| crystal | space group | method | result |
|---|---|---|---|
| BaAuIn5 | P4/mmm | r2SCAN | DOS(E<sub>F</sub>) (with SOC) 0.44 per eV per atom |
| Co<sub>2</sub>TiSn | P6<sub>3</sub>/mmc | r2SCAN | DOS(E<sub>F</sub>) (with SOC) 0.20 per eV per atom |
| Hg(SeH)I | R3m | r2SCAN+rVV10 | DOS(E<sub>F</sub>) (with SOC) 0.00 per eV per atom |
| Ca2YAgAu2In3 | Amm2 | r2SCAN | DOS(E<sub>F</sub>) (with SOC) 0.57 per eV per atom |
| In<sub>3</sub>Sn<sub>5</sub> | Pmmm | r2SCAN | DOS(E<sub>F</sub>) (with SOC) 0.49 per eV per atom |
| Zr<sub>2</sub>GeSiTe<sub>2</sub> | P-4m2 | r2SCAN+rVV10 | DOS(E<sub>F</sub>) (with SOC) 0.20 per eV per atom |
| Np<sub>2</sub>Co<sub>2</sub>In | P4/mbm | r2SCAN | DOS(E<sub>F</sub>) (with SOC) 1.07 per eV per atom |
| La<sub>2</sub>Pd<sub>2</sub>Sb | P4/mbm | r2SCAN | DOS(E<sub>F</sub>) (with SOC) 0.66 per eV per atom |
| La-Mg-Au-Zn compound LaMgAu2Zn2 | P-3m1, no. 164 | r2SCAN | DOS(E<sub>F</sub>) (with SOC) 0.58 per eV per atom |
| W<sub>5</sub>Mo<sub>6</sub>Cr | Immm | r2SCAN | DOS(E<sub>F</sub>) (with SOC) 0.48 per eV per atom |
| Hf3TaGa2 | Fmm2 | r2SCAN | DOS(E<sub>F</sub>) (with SOC) 0.63 per eV per atom |
| TaMnAl | Imma | r2SCAN | DOS(E<sub>F</sub>) (with SOC) 0.25 per eV per atom; cohesive energy with SOC 5.09 eV atom⁻¹ |
| TiWB<sub>2</sub> | Amm2 | r2SCAN | DOS(E<sub>F</sub>) (with SOC) 0.18 per eV per atom; cohesive energy with SOC 6.97 eV atom⁻¹ |
| Ta<sub>3</sub>Te<sub>2</sub>Se<sub>4</sub> | P3m1 | r2SCAN+rVV10 | DOS(E<sub>F</sub>) (with SOC) 0.63 per eV per atom |
| Li<sub>4</sub>Sc<sub>3</sub>TaS<sub>8</sub> | R-3m | r2SCAN | DOS(E<sub>F</sub>) (with SOC) 0.27 per eV per atom; cohesive energy with SOC 4.88 eV atom⁻¹ |
| Ni<sub>7</sub>PtAs<sub>2</sub> | I4/mmm | r2SCAN | DOS(E<sub>F</sub>) (with SOC) 0.85 per eV per atom |